Computed values

Q: What does r2SCAN+rVV10 give for orthorhombic Fr2MnS2 [Ibam, #72]?
A: The effective electron mass in the a direction is 0.28 m_0, the electron effective mass along [010] is 0.30 m_0 and the electron mass parallel to the c-axis is 0.33 m_0.

Q: What does r²SCAN give for orthorhombic CaPdGa2Al [Imm2, #44]?
A: The wavelength of the reflectance dip is 440 nm and the reflectance at the dip is 48 %.